formula & space group & method & DOS at the Fermi level (SOC included) [per eV per atom] \\
\hline
In$_{2}$CrTe$_{4}$ & P-3m1, trigonal & r2SCAN+rVV10 & 0.32 \\
HfZrTiNi$_{4}$As$_{4}$ & Pm, monoclinic & r²SCAN & 0.18 \\